Simulation summary

* In5P3As2 (I-4m2): GGA-PBEsol cell volume per atom 26 Å³ per atom